{"formula": "CoCp(CO)2 adsorbed on α-cristobalite SiO2(101) with 4.9 F per nm²", "case": "coverage 0.61 per nm², intact", "xc": "r2SCAN+rVV10", "closest nonbonded contact between adsorbate O and surface Si [Å]": 3.36, "largest change in d(Co–C) from the free to the adsorbed molecule [Å]": 0.032, "largest adsorption-induced change in C-C bond length [Å]": 0.017}